First-principles data

According to WC, AuFeC2O6 (R-3) (remark: not the ground state) has a net spin moment of 0.48 Bohr magnetons per atom. At the PBE level, La₃AlO₆ (P3m1) shows a formation energy per atom of -3.03 eV per atom.